At the r2SCAN level, an O atom (bonded to 2 In and 1 Ga; 2.82 Å from the defect) at an O vacancy (charge 0; the missing O was bonded to 2 Ga and 2 Zn; nearest metals Ga at 1.5 Å, Ga at 1.6 Å, Zn at 2.5 Å, Zn at 3.3 Å and Zn at 3.6 Å) in amorphous InGaZnO4 of low density (5.24 g/cm³) (remark: not checked against measurements; a learned potential made the glass; with the core hole its sign may differ) shows an initial-state O 1s binding energy relative to the average for oxygen in the defect-free film of -0.30 eV and an initial-state O 1s core-level shift (CLS) from the same atom's binding energy in the pristine structure of -0.26 eV.

At the rev-vdW-DF2 level, the reaction of adsorbed CoCl with adsorbed H to give adsorbed Co and adsorbed HCl on the (0001) surface of cobalt (remark: this method puts whole depositions too far uphill) shows a reaction energy for separately adsorbed reactants and products of 1.69 eV.

At the r2SCAN+rVV10 level, the etch step Cl2(g) → Cl (on the site's neighbour Si) + Cl (on the site's own Si), with the surface's Si-Si (the named bond) parted (the first reaction of Cl2 near the Si-Si dimer bond of (*O)(*Si)(*SiCl)SiCl; O inserted in one of its back bonds) on Cl-terminated Si(100)-(2×1) (one Cl per dimer atom) (cell area 1.18 nm²) shows a difference in outward supercell dipole between the transition state and the starting surface (TS minus surface) of -0.11 e Å, a transition-state Hirshfeld charge of the reacting silicon atom of 0.26 e and a shift in the cell's outward dipole moment in the adsorbed-product state, referenced to the surface before the step of 0.03 e Å.

At the r2SCAN-D4//ωB97X-D3(BJ) level, the reaction CrO2H2(g) → CrO2H(g) + H(g) (remark: not checked against measurements; the double hybrid and the other functionals disagree) shows a BDE at 0 K of 2.34 eV.

According to RPBE, Ag at the Σ19 symmetric tilt grain boundary of bcc Mo with boundary plane (116) and tilt axis [1-10] (1 solute atom per 0.61 nm²) (remark: only its sign in r2SCAN was checked against measurements) has a solute-induced change in the work of separation per solute atom in the Rice-Wang model, lowest-energy site on either fracture surface (negative = embrittling) of -1.39 eV.

According to r2SCAN-D4//PBE0-D3(BJ), the gas-phase reaction TaH5 → TaH4 + H (remark: not checked against measurements) has a bond dissociation enthalpy (BDE) at 298 K of 265.5 kJ/mol.

At the RPBE//r2SCAN+rVV10 level, the reaction SiHCl3(g) → SiHCl2* + Cl* (dissociative adsorption; the two halves go to the two atoms of one dimer) at whichever two nearby dimer atoms give the lowest path (bare Ge and bare Ge) on bare Si(001)-2×1 capped with three atomic layers of Ge (2.36 nm² supercell) (remark: not checked against measurements) shows a reactant adsorption energy (negative if bound) of 0.19 eV and a reaction energy relative to the separated reactants of -0.57 eV.

At the scalar-relativistic CCSD(T) level, a free pair of neutral chromium and bromine atoms (lowest-lying state found, central collision (b = 0), energy in the centre-of-mass frame) (remark: not checked against measurements) shows a r_min at 1 eV of 1.758 angstrom, a r_min at 3 eV of 1.683 angstrom, a r_min at 10 eV of 1.523 angstrom, a r_min at 30 eV of 1.303 angstrom, a r_min at 300 eV of 0.797 angstrom and a r_min at 1000 eV of 0.555 angstrom.

At the LAK on r2SCAN geometries level, an O atom (bonded to 3 Ga; 2.29 Å from the defect) at an O vacancy holding two H (charge +2; as one H on metal and a hydroxyl; the missing O was bonded to 4 Ga; nearest metals Ga at 1.8 Å, Ga at 2.0 Å, Ga at 2.2 Å, Ga at 2.2 Å and Ga at 3.3 Å) in amorphous In-Ga oxide (In:Ga = 1:2) (remark: such values missed their lab check; a learned potential made the glass) shows a ¹⁷O quadrupole coupling C_Q (eQV_zz/h) of 4.87 MHz.

According to scalar-relativistic r2SCAN, a free pair of neutral chromium and krypton atoms (lowest-energy state found, μ > 0 for Kr(δ+) polarity) has an electric dipole moment at an internuclear distance of 2 Å of 3.65 D, an electric dipole moment at an internuclear distance of 2.2 Å of 3.28 D, an electric dipole moment at an internuclear distance of 2.4 Å of 2.80 D, an electric dipole moment at an internuclear distance of 2.6 Å of 2.29 D, an electric dipole moment at an internuclear distance of 2.8 Å of 1.79 D and an electric dipole moment at an internuclear distance of 3 Å of 1.36 D.

According to r2SCAN ΔSCF on r2SCAN+rVV10 geometries, a C atom (in C12H15HfS; bonded to 3 C and Hf; one of 2 alike) of the adsorbed product of the step O-Hf(MeCp)2(OMe)* + H2S → O-Hf(MeCp)2(SH)* + MeOH (earlier: Hf(MeCp)2Me(OMe) binds at O-H and loses Me as CH4) on α-cristobalite SiO2(101) slab with single (Q3) silanols at a coverage of 4.9 nm⁻² (0.61 nm⁻² coverage) (remark: not checked against measurements; the product may have lower forms) has a core-level C 1s binding-energy shift (relative to C bonded to 3 C and Hf in gaseous Hf(MeCp)2Me(OMe)) of 0.31 eV, an initial-state part of the C 1s shift (relative to C bonded to 3 C and Hf in gaseous Hf(MeCp)2Me(OMe)) of 0.88 eV and a final-state (screening) part of the C 1s shift (relative to C bonded to 3 C and Hf in gaseous Hf(MeCp)2Me(OMe)) of -0.57 eV.

According to optB88-vdW//rev-vdW-DF2, decomposition of surface-bound cyclo[C(C(CH2)2)CH(O)CHC(C)CHCH] to adsorbed cyclo[C(C(CH)(CH2))CH(O)CHC(C)CHCH] and adsorbed H over Ru(0001) (remark: the same calculation in rev-vdW-DF2 missed its lab check) has an E_a from the adsorbed reactant of 1.05 eV.

At the transition-state theory on rev-vdW-DF2//r2SCAN+rVV10 level, tetrakis(dimethylamido)hafnium adsorbed on a full inhibitor layer of methanesulfonic acid (bound by MeSO3H → CH3SO3* + ½ H2; 6.1 per nm²) on clean W(110) (surface cell area 1.48 nm²) (remark: not checked against measurements; with estimated vibrations) shows a decadic logarithm of the molecular desorption rate constant in s⁻¹ at 150 °C of 12.6.

According to r2SCAN, the hcp Ru(0001) / P-3m1 Pt2Al3(11-20) junction (lowest layer listed first, 12 and 2 surface cells matched, strain within 2.1%, close-packed rows parallel) (remark: an idealized interface) has an interface interlayer spacing, Ru below, Pt2Al3 above of 2.25 angstrom, a shortest Ru-Al distance between the lower Ru and the upper Pt2Al3 of 2.54 angstrom and a shortest Ru-Pt distance between the lower Ru and the upper Pt2Al3 of 2.68 angstrom.

At the r2SCAN level, a Zn atom (neighbours O at 1.88, 1.91 and 2.00 Å; H at 1.80 Å; nearest metal In at 3.05 Å; 1.8 Å from the defect) at an O vacancy holding two H (charge +2; as one H on metal and a hydroxyl; the missing O was bonded to 1 In, 1 Ga and 2 Zn; nearest metals In at 2.0 Å, Zn at 2.2 Å, Zn at 2.4 Å, Ga at 2.6 Å and Zn at 3.5 Å) in amorphous 1:1:2 indium-gallium-zinc oxide (remark: not checked against measurements; a learned potential made the glass; includes a lasting rearrangement of the glass; without the cell's charged background, about 0.2 eV higher per unit of positive charge; with the core hole its sign may differ) shows an initial-state Zn 1s binding energy relative to the average for zinc in the defect-free film of 0.86 eV and an initial-state Zn 1s core-level shift (CLS) from the same atom's binding energy in the pristine structure of 0.69 eV.

According to DD-r2SCAN, the H–F complex (H_i–F_O) in monoclinic HfO2 (P21/c, #14) (O site in a shell of 3 Hf, mean radius 2.08 Å, charge states +2 and +1 with net moments of 0 μB and 1 μB respectively) (remark: one charge is never the lowest (negative U); the pair isn't bound at some charges; such values missed their lab check) has a reorganization energy in charge state +2, from the optimized geometry of charge state +1 of 1.12 eV, an electron–phonon coupling strength (Huang–Rhys factor) in charge state +2, from the geometry of charge state +1 of 28, an effective phonon frequency ħΩ for charge state +2 in the +2/+1 configuration coordinate diagram of 33 meV and an effective phonon frequency ħΩ for charge state +1 in the +2/+1 configuration coordinate diagram of 31 meV.

At the r2SCAN+rVV10 level, the reaction B-N + H2 → B-H + H-N of one molecule with one B-N bond in sp²-bonded amorphous BN (one site selected for a low-lying transition state and product, d(B–N) = 1.51 Å, ∠B–N–B = 105° and 135° involving this bond, attacked B with 3 N neighbors, leaving N with 3 B) (remark: the glass is a bond-switching model) shows a theoretical electronic gap of the cell at k = 0 before the gas molecule enters of 2.60 eV, a theoretical Γ-point electronic gap of the cell in the initial state (molecule in place, not yet reacted) of 2.58 eV and a theoretical supercell band gap at Γ in the product state of 2.75 eV.

At the rev-vdW-DF2 on r2SCAN+rVV10 geometries level, single Na atom on free-standing monolayer 1H-MoS2 with a single Mo vacancy (remark: the same calculation in r2SCAN+rVV10 missed its lab check) shows a binding energy at the most stable site, relative to the free atom (positive = bound) of 2.84 eV, an energy at the penetration transition state, referenced to the free atom of -1.82 eV, an energy at the most stable site relative to an adatom on the pristine sheet of -1.65 eV and an energy relative to an adatom on the pristine sheet at the transition state for passing through of -0.64 eV.

At the RPBE on r2SCAN+rVV10 geometries level, single Ni atom on freestanding single-vacancy (SV) graphene, one C atom removed (remark: not checked against measurements; leaving the opening costs more) shows an energy barrier for passing through the monolayer from the landing site of 2.02 eV.

At the LAK on r2SCAN geometries level, an O atom (bonded to 3 Ga; 2.84 Å from the defect) at an O vacancy (charge +2; the missing O was bonded to 2 In and 2 Zn; nearest metals Zn at 2.2 Å, Zn at 2.7 Å, In at 2.9 Å, Ga at 3.1 Å and Ga at 3.1 Å) in amorphous 3:1:1 indium-gallium-zinc oxide (remark: such values missed their lab check; a learned potential made the glass) shows a ¹⁷O quadrupole coupling C_Q (eQV_zz/h) of 5.01 MHz.

At the PW6B95-D3(BJ)//ωB97X-D3(BJ) level, the gas-phase oxidative addition MoHCp(CO)2 + NH3 → MoH2(NH2)Cp(CO)2 (remark: the same calculation in ωB97M-V missed its lab check on transition metals' reaction enthalpies; a species has a lower, rearranged form) shows an enthalpy change of the reaction at 298 K of -6.0 kJ/mol.

According to RPBE, an O vacancy near the interface of SiO2 on the (0001) and (000-1) faces of 4H-SiC (0.9 Å into the amorphous SiO2 from interface 1, the Si face, (0001), of 4H-SiC against SiO2, total charge 0, reaction: Si-Si + H2 → Si-H + H-Si) (remark: one path at one site in one model; may include a change elsewhere in the stack; not checked against measurements) has a forward activation energy of 1.41 eV, a back-reaction barrier, E_b,rev of 2.12 eV and a total-energy change from initial to final state of -0.70 eV.

At the r2SCAN level, wurtzite GaN co-doped with Ca (16.7% of cation sites) and Ge (16.7% of cation sites) (zero pressure, one Ga32Ca8Ge8N48 SQS, single-domain state) (remark: not checked against measurements) shows an elastic stiffness constant C11 of 272 GPa, an elastic stiffness constant C12 of 118 GPa, an elastic stiffness constant C13 of 96 GPa, an elastic stiffness constant C33 of 277 GPa and an elastic stiffness constant C44 of 73 GPa.

At the r2SCAN level, interstitial B at the coincidence interface of Al-terminated θ-CuAl2(001) with TiN(001) (1 solute per 0.72 nm², 1:4 surface unit cell match, twist angle 0°, TiN strain 0.3% and 0.3%) (remark: not checked against measurements; an idealized interface, with no sites tried inside the TiN) shows a free surface segregation energy, bulk CuAl2 interstitial site → CuAl2 fracture surface (negative when surface-bound) of -0.03 eV.